Simulation summary

## HfRhZn (Cmcm, orthorhombic)
r2SCAN meta-GGA results
volume: 16.5 Å³/atom

## galaxite (MnAl$_2$O$_4$)
r2SCAN+U results
volume: 9.9 Å³/atom